Simulation summary

Formula, Case, Functional, Remark, Result
gaseous dmp, name: 3-dimethylaminopropyl radical, G0W0@ωB97X-D3(BJ)//ωB97X-D3(BJ), not checked against measurements, "ionisation energy of occupied level 19, counted from the highest, degenerate levels grouped 28.5 eV"
gaseous Ir(MeCp)(CO)2, name: dicarbonyl(methylcyclopentadienyl)iridium, G0W0@ωB97X-D3(BJ)//ωB97X-D3(BJ), not checked against measurements, "ionisation energy of occupied level 19, counted from the highest, degenerate levels grouped 17.4 eV; ionisation energy of occupied level 20, counted from the highest, degenerate levels grouped 18.3 eV; ionisation energy of occupied level 21, counted from the highest, degenerate levels grouped 18.4 eV; ionisation energy of occupied level 22, counted from the highest, degenerate levels grouped 18.7 eV; ionisation energy of occupied level 23, counted from the highest, degenerate levels grouped 18.9 eV; ionisation energy of occupied level 24, counted from the highest, degenerate levels grouped 22.0 eV"